Calculated properties

[r2SCAN+rVV10] CaGeSe2 [Pm]: theoretical band-gap energy = 0.94 eV
[HSE] orthorhombic lanthanum yttriate [Pnma, orthorhombic]: theoretical band-gap energy = 6.31 eV
[r²SCAN] orthorhombic Mg1 Mn1 S1 Se1 [Pna21, orthorhombic]: theoretical band-gap energy = 3.07 eV
[HSE] AgP8I [Pc]: theoretical band-gap energy = 1.10 eV
[r2SCAN+rVV10] monoclinic Cl1 Li1 S4 [C2, monoclinic]: theoretical band-gap energy = 2.47 eV
[HSE] MgAl2SnAs4 [I-4]: theoretical band-gap energy = 1.47 eV
[r2SCAN+rVV10] trigonal F6 La1 Na1 Pb1 [P3, trigonal]: theoretical band-gap energy = 5.63 eV
[HSE] monoclinic sodium zinc orthosilicate (Na2ZnSiO4) [Pc, monoclinic]: theoretical band-gap energy = 5.16 eV
[DD-r2SCANH with spin-orbit coupling] gallium monophosphide (GaP): theoretical band-gap energy = 2.33 eV; vs lab value: band gap 2.3 eV (zinc-blende, indirect)
[r²SCAN] cubic iridium diphosphide (IrP2) [Pa-3, cubic]: theoretical band-gap energy = 0.00 eV; vs lab value: IrP2 (arsenopyrite, P21/c): optical gap 1.0 eV (powder, 295 K, approximate, diffuse reflectance)
[HSE] Li2TiWO6 [Pc]: theoretical band-gap energy = 3.70 eV
[HSE] NiAs-type MgSe [P63/mmc]: theoretical band-gap energy = 3.38 eV; vs lab value: MgSe (zinc blende, F-43m): band gap 4.05 eV (300 K)
[r2SCAN+rVV10] tetragonal As1 Bi1 Cs2 Sr2 [P4mm, tetragonal]: theoretical band-gap energy = 1.36 eV
[HSE] monoclinic Ca2 Mg2 O12 Sb2 W1 [C2/m, monoclinic]: theoretical band-gap energy = 4.40 eV
[r2SCAN+rVV10] Li2TiP2 [I-42d]: theoretical band-gap energy = 1.27 eV
[r²SCAN] hexagonal La1 Pd3 Si2 [P6/mmm, hexagonal]: theoretical band-gap energy = 0.00 eV
[GGA-PBEsol] tetragonal Au2 Ga2 Th1 [I4/mmm, tetragonal]: theoretical band-gap energy = 0.00 eV
[HSE] tetragonal O6 Si2 Ti1 [P43212, tetragonal]: theoretical band-gap energy = 6.19 eV
[HSE] rhombohedral Ca1 Cd1 O6 Ti2 [R3, rhombohedral]: theoretical band-gap energy = 4.39 eV
[r²SCAN] trigonal Lu1 P2 Pt2 Sr1 [P-3m1, trigonal]: theoretical band-gap energy = 0.00 eV
[HSE] tetragonal scheelite bismuth vanadium tetraoxide: theoretical band-gap energy = 3.25 eV
[DD-RSH-CAM with spin-orbit coupling] trigonal Ag2 Cs3 Li1 Te3 [P3m1, trigonal]: theoretical band-gap energy = 2.03 eV
[GGA-PBEsol] Cu3Tl2Ga10 [I4/mmm]: theoretical band-gap energy = 0.00 eV
[HSE] AlN [F-43m]: theoretical band-gap energy = 4.55 eV; vs lab value: band gap 5.34 eV (zinc blende, indirect)
[HSE] orthorhombic Cd3 Cs2 Te4 [Ibam, orthorhombic]: theoretical band-gap energy = 2.45 eV; vs lab value: band gap 2.45 eV (direct)
[HSE] monoclinic lithium zinc orthogermanate (Li2ZnGeO4) [Pc, monoclinic]: theoretical band-gap energy = 5.12 eV
[HSE] tetragonal As1 Cd2 I1 [I-42d, tetragonal]: theoretical band-gap energy = 1.52 eV
[DD-RSH-CAM] NaCl-type sodium hydride: theoretical band-gap energy = 6.61 eV
[r²SCAN] rhombohedral H7 K4 P3 [R3, rhombohedral]: theoretical band-gap energy = 3.10 eV
[DD-r2SCANH with spin-orbit coupling] LaAcO2Te [Cmcm]: theoretical band-gap energy = 3.21 eV
[DD-r2SCANH with spin-orbit coupling] tetragonal Ba4 Cl3 H4 I1 [P4mm, tetragonal]: theoretical band-gap energy = 5.25 eV
[HSE] LuRhO3 [Pnma]: theoretical band-gap energy = 2.81 eV; vs lab value: band gap 2.2 eV (perovskite, approximate value)